Computed values

Zr3PtAl3 (space group Cmcm)
functional: DFT (r2SCAN)
D(E$_F$) with spin-orbit interaction: 0.54 per eV per atom
cohesive energy per atom with spin-orbit coupling (SOC): 5.38 eV per atom

Ba2RhPd4Sb3 (space group P-4m2)
functional: DFT (r2SCAN)
per-atom electron population of the occupied Sb(5s) states: 1.7
occupied Sb 5s band centre relative to E$_F$: -9.66 eV
per-atom electron population of the occupied Sb(5p) states: 3.8
occupied Sb 5p band centre relative to E$_F$: -3.11 eV

Ba$_2$InZrTe$_5$ (space group Cmc2$_1$)
functional: hybrid DFT (HSE06)
size of the largest magnetic moment inside any zirconium atomic sphere: 0.55 μ_B

Na2TlIn3I6 (space group C2/m)
functional: r2SCAN+rVV10
per-atom electron population of the occupied Tl(6s) states: 2.0
centroid of the occupied Tl 6s PDOS (E$_{VBM}$ = 0): -4.72 eV
per-atom electron population of the occupied Tl(6p) states: 1.0
per-atom electron population of the occupied In(5s) states: 2.0
centroid of the occupied In 5s PDOS (E$_{VBM}$ = 0): -3.08 eV
per-atom electron population of the occupied In(5p) states: 1.0

Cu2RuGa (space group P4/mmm)
functional: DFT (r2SCAN)
mean net atomic charge of Cu from Bader analysis: -0.01 e
mean net atomic charge of Ru from Bader analysis: -0.37 e
mean net atomic charge of Ga from Bader analysis: 0.38 e

RbPaN2 (space group R-3m)
functional: hybrid DFT (HSE06)
calculated electronic band gap: 3.1 eV

RbLa$_2$CuS$_4$ (space group Cmcm)
functional: r2SCAN + SOC
valence-band spin splitting: 0.00 meV
linear spin-splitting coefficient for holes: 0.00 eV Å
spin splitting Δ$_{CB}$: 0.00 meV
CB spin-splitting coefficient α: 0.00 eV Å

Ca2CuAuAs2 (space group P-6m2)
functional: DFT (r2SCAN)
DOS at E$_F$: 0.021 per eV per atom